| compound | symmetry | theory | mean density of states in a window of roughly ±0.4 eV centred on E_F [states/eV per atom] |
|---|---|---|---|
| HfCu2P2 | #164 | r2SCAN meta-GGA | 0.122 |